First-principles data

AlCuTi₂ in Amm2 (fixed Sc₂CuAl cell) was studied in HSE, where its density of states within about 0.2 eV of the Fermi energy equals 0.923 states/eV per atom and its average Fermi velocity equals 2.799 10⁵ m/s.
Within OFR2, Sn₂In₂Ca in P3̄m1 (fixed CaIn₂Ge₂ cell) is found to have a density of states within about 0.2 eV of the Fermi energy of 0.156 states/eV per atom.
Within PBEsol+SOC, AgPdSr₂ in P4/mmm is found to have a density of states within about 0.2 eV of the Fermi energy of 0.493 states/eV per atom and an average Fermi velocity of 5.658 10⁵ m/s.
Within HSE, Mg5PdZn in P4/mmm is found to have a density of states within about 0.2 eV of the Fermi energy of 0.311 states/eV per atom.
PdZr₂N in R3̄m (fixed Ti₂PdN cell) was studied in r²SCAN, where its density of states within about 0.2 eV of the Fermi energy equals 0.502 states/eV per atom, its average Fermi velocity equals 4.187 10⁵ m/s, its polarization-averaged intraband plasma energy equals 4.508 eV, its ab-plane unscreened plasma frequency equals 5.135 eV, its ρ × λ (directional average) equals 12.02 10⁻¹⁶ Ω m² and its basal-plane ρλ equals 9.262 10⁻¹⁶ Ω m².
Within vdW-DF2, SnCdSe₂ in P4/mmm is found to have a density of states within about 0.2 eV of the Fermi energy of 0.195 states/eV per atom and an average Fermi velocity of 6.265 10⁵ m/s.
Ca2RuZnO6 in I4/m was studied in optB86b-vdW, where its density of states within about 0.2 eV of the Fermi energy equals 0.365 states/eV per atom, its spin polarisation near the Fermi level equals 93.42 % and its largest local magnetic moment (spin contribution) equals 1.275 Bohr magnetons.
Within r²SCAN, Sr₂N₂Cl in C2/c is found to have a density of states within about 0.2 eV of the Fermi energy of 0.408 states/eV per atom, an arithmetic mean of the Voigt and Reuss shear moduli of 27.14 GPa, a polycrystalline Young's modulus (Hill) of 68.70 GPa, an isotropic Poisson ratio (VRH) of 0.266, an aggregate compressional wave velocity VP of 4.621 km s⁻¹ and an aggregate shear-wave velocity VS of 2.610 km s⁻¹.
Within HSE, Nb2Ru in P-3m1 is found to have a density of states within about 0.2 eV of the Fermi energy of 0.317 states/eV per atom.
AgBa₄As in P2/m was studied in r2SCAN+D3(BJ), where its density of states within about 0.2 eV of the Fermi energy equals 0.865 states/eV per atom.
Al₄Au₅Hf in P4/mmm (fixed HfIr₅Al₄ cell) was studied in GGA-PBEsol, where its density of states within about 0.2 eV of the Fermi energy equals 0.355 states/eV per atom.
CuPt₂B in P3̄m1 (fixed Pt₂AgB cell) was studied in HSE, where its density of states within about 0.2 eV of the Fermi energy equals 0.231 states/eV per atom and its average Fermi velocity equals 7.347 10⁵ m/s.